Compound & Symmetry & System & Theory & Remark & Result \\
\hline
monoclinic BaSrLaTaO₆ & Cm & - & SevenNet-0 (machine-learned potential) & - & lowest Γ-point phonon frequency excluding acoustic modes (imaginary reported as negative) 28.01 cm^-1 \\
tetragonal FeCoNi₂ & P4/mmm & +2% biaxial (001) strain at constant perpendicular cell length & r²SCAN+SOC & - & N(E) within ~0.2 eV of E_F 0.604 states/eV per atom; maximum local spin moment 3.057 Bohr magnetons; maximum absolute site-resolved orbital moment m_orb 0.073 Bohr magnetons \\
hexagonal RuSi₂Al₆ & P6̄2m & - & PBEsol & - & lowest Γ-point phonon frequency excluding acoustic modes (imaginary reported as negative) 135.3 cm^-1 \\
tetragonal Tl₂HgSiSe₄ & I4̄2m & [110]–[001] shear strain: +2.4% & PBEsol & without LO-TO splitting & highest-frequency Γ mode without LO–TO splitting 385 cm^-1 \\